DFT results

Compound & Symmetry & System & experimental value & Theory & Result \\
\hline
MnSeO3 & C2/m & - & MnSeO3 (amorphous): formation enthalpy -1.439 eV/atom (298 K, solution calorimetry) & r²SCAN+U & formation energy -1.4 eV atom⁻¹ \\
NaMn2As2 (sodium manganese arsenide) & I4/mmm & double counting: fixed, kelvin: 600 & - & PBEsol+DMFT at 600 K with a fixed double counting, paramagnetic & DMFT bandgap Eg in the PM phase 0.0 eV; largest screened local moment along one axis from paramagnetic DMFT 3.3 μ_B; largest DMFT instantaneous on-site magnetic moment (z component) 3.55 μ_B \\
CuMnSI & I212121 & - & - & DFT-HSE06 & net spin moment 0.0 μB/atom \\
LaY3S6 & P21/m & - & - & DFT-HSE06 & volume 24 Å³/atom \\